Relaxed structures from a DFT study of the aqueous cleavage of the Si-H bond of SiH(GeH3)2-H (a cluster model of SiGe) by OH⁻ with N(CH3)4⁺; 3 further explicit waters, its parts already together

They can include metastable forms and fragments. Learned potentials proposed many of the starting structures.

The reactants' complex (4 C, 2 Ge, 27 H, 1 N, 4 O and 1 Si atoms, singlet), relaxed in B3LYP-D4 in a continuum of water:
39
pbc="F F F"
Ge 2.738 -0.952 1.869
Si 0.925 0.313 2.776
Ge 1.326 2.659 2.543
H 0.779 -0.012 4.221
O -1.044 -2.385 0.256
C -1.408 0.39 -2.463
N -0.651 1.381 -1.63
C 0.663 0.786 -1.22
C -1.449 1.723 -0.408
C -0.408 2.626 -2.428
O -2.983 -3.073 -1.344
O 1.044 -2.886 -1.225
O -0.365 -3.494 2.515
H 2.558 -2.466 2.107
H 4.065 -0.524 2.533
H 2.871 -0.719 0.35
H -0.343 -0.05 2.096
H 2.45 3.105 3.501
H 1.759 3.009 1.105
H 0.06 3.479 2.874
H -1.121 -1.436 0.428
H -2.366 0.838 -2.751
H -1.569 -0.514 -1.865
H -0.811 0.158 -3.352
H 0.467 -0.127 -0.648
H 1.2 1.516 -0.604
H 1.235 0.55 -2.125
H -1.619 0.805 0.165
H -2.403 2.158 -0.726
H -0.879 2.443 0.191
H -1.377 3.048 -2.719
H 0.147 3.337 -1.804
H 0.176 2.361 -3.317
H -2.238 -2.813 -0.699
H -3.403 -3.848 -0.944
H 1.778 -2.374 -0.855
H 0.245 -2.65 -0.641
H 0.582 -3.311 2.605
H -0.627 -3.05 1.636

The products' complex (4 C, 2 Ge, 27 H, 1 N, 4 O and 1 Si atoms, singlet), relaxed in B3LYP-D4 in a continuum of water:
39
pbc="F F F"
Ge -1.323 0.903 3.133
Si -2.344 1.275 0.982
Ge -1.541 3.407 0.205
H 1.166 2.22 -3.27
O -2.062 0.103 -0.079
C 1.456 -1.563 -1.055
N 1.904 -0.858 0.189
C 3.392 -0.966 0.32
C 1.249 -1.487 1.381
C 1.511 0.587 0.107
O -1.676 -2.399 -2.763
O -1.438 0.402 -2.585
O -2.144 -2.487 0.025
H 0.19 1.224 3.157
H -1.462 -0.564 3.614
H -1.97 1.787 4.23
H -3.802 1.476 1.282
H -0.008 3.412 -0.012
H -1.844 4.552 1.204
H -2.169 3.828 -1.148
H -1.658 0.344 -1.598
H 1.939 -1.089 -1.917
H 0.368 -1.475 -1.133
H 1.75 -2.617 -0.983
H 3.7 -0.444 1.233
H 3.853 -0.502 -0.56
H 3.661 -2.028 0.377
H 1.541 -2.543 1.422
H 1.585 -0.96 2.281
H 0.163 -1.394 1.271
H 1.832 1.088 1.027
H 0.422 0.64 0.003
H 2 1.032 -0.766
H -1.855 -2.542 -1.806
H -1.539 -1.426 -2.816
H 0.899 2.514 -2.62
H -0.546 0.777 -2.627
H -2.148 -1.474 0.056
H -3.05 -2.752 0.241

An intermediate (4 C, 2 Ge, 27 H, 1 N, 4 O and 1 Si atoms, singlet), relaxed in B3LYP-D4 in a continuum of water:
39
pbc="F F F"
Ge 2.523 0.248 -1.851
Si 1.415 -1.739 -1.129
Ge 0.236 -1.733 -3.637
H 0.007 -1.678 -0.676
O 2.018 -1.833 0.558
C -0.431 2.398 0.3
N -1.661 1.545 0.227
C -1.539 0.411 1.2
C -2.864 2.371 0.57
C -1.809 1.001 -1.163
O 0.317 -3.07 2.304
O 1.972 0.412 2.145
O 0.354 -0.866 4.057
H 3.438 0.922 -0.788
H 3.427 -0.057 -3.072
H 1.522 1.331 -2.315
H 1.982 -3.035 -1.585
H -0.653 -0.522 -4.151
H 1.075 -1.98 -4.963
H -0.834 -2.893 -3.826
H 2.93 -2.153 0.643
H -0.34 2.789 1.32
H -0.533 3.22 -0.419
H 0.437 1.779 0.051
H -2.444 -0.204 1.132
H -0.657 -0.18 0.937
H -1.432 0.827 2.208
H -2.739 2.761 1.588
H -3.753 1.732 0.511
H -2.937 3.195 -0.149
H -2.709 0.377 -1.198
H -0.923 0.405 -1.401
H -1.9 1.844 -1.858
H 0.936 -2.659 1.648
H -0.52 -3.166 1.826
H 2.891 0.578 2.404
H 2.016 -0.375 1.544
H 0.248 -1.686 3.525
H 0.933 -0.317 3.484

An intermediate (4 C, 2 Ge, 27 H, 1 N, 4 O and 1 Si atoms, singlet), relaxed in B3LYP-D4 in a continuum of water:
39
pbc="F F F"
Ge 2.876 -1.501 2.226
Si 0.675 -2.109 1.517
Ge -0.939 -1.004 2.907
H -1.469 -1.852 -1.243
O -0.555 -1.25 -3.512
C -0.386 3.76 -0.118
N -0.224 2.294 -0.386
C -0.021 2.073 -1.855
C 0.966 1.775 0.365
C -1.455 1.564 0.061
O -2.686 -3.614 0.1
O 2.026 -1.123 -2.335
O 0.541 -1.713 -0.078
H 3.965 -2.177 1.363
H 3.116 -1.912 3.696
H 3.082 0.026 2.128
H 0.492 -3.578 1.719
H -2.352 -0.986 2.284
H -0.543 0.459 3.2
H -1.039 -1.731 4.269
H -0.953 -1.506 -2.626
H -1.259 4.121 -0.673
H 0.521 4.277 -0.452
H -0.532 3.901 0.96
H 0.096 0.998 -2.032
H 0.882 2.611 -2.167
H -0.899 2.456 -2.389
H 1.067 0.706 0.155
H 0.8 1.938 1.436
H 1.855 2.32 0.026
H -1.323 0.496 -0.146
H -1.585 1.73 1.136
H -2.313 1.958 -0.496
H -2.198 -2.925 -0.435
H -1.988 -4.216 0.402
H 1.221 -1.144 -2.895
H 1.658 -1.329 -1.447
H -0.392 -1.783 -0.581
H -0.727 -2.013 -4.084
